TiN(111) with a mixed O/OH termination (O:OH = 2:1) filling all sites of the next N layer, surface Ti atom (bonded to 3 O, and to 2 O of the adsorbate; 0.6 Å above the adsorbate-free surface's top heavy atom) beside reacted O2 (turned into HO2 (with H from the slab, on Ti)), adsorbed at a surface density of 1.08 × 10¹⁴ per cm²
functional: PBEsol ΔSCF on r²SCAN+rVV10 geometries
remark: its lab check passed, but had no case like this; an idealized termination; its calibration, in a metal, may not carry over; other products may be lower
Ti 2p3/2 binding energy (referenced to the Fermi level, calibrated to one measured line): 455.81 eV

pristine (001) facet of C54-type TiSi2, surface Ti atom (bonded to 7 Si, and to O and C of the adsorbate; 0.1 Å above the adsorbate-free surface's top heavy atom) beside intact adsorbed CoCp(CO)2, adsorbed at a surface density of 0.64 × 10¹⁴ per cm²
functional: RPBE ΔSCF on r²SCAN+rVV10 geometries
remark: its lab check passed, but had no case like this; the thin slab distorts; the surface is metastable, as it has a lower form; its calibration, in a metal, may not carry over; at best metastable, as a reacted form is lower; a bond of the surface opens
Ti 2p3/2 binding energy (referenced to the Fermi level, calibrated to one measured line): 454.03 eV